Computed values

Q: What does rev-vdW-DF2 give for atomic I adsorbed on Si-terminated PtSi(011) (axes b < a < c) precovered with 5.1 F per nm² (cell cross-section 1.58 nm^2)?
A: The shortest I–Pt bond length between adsorbate and surface is 2.80 Å.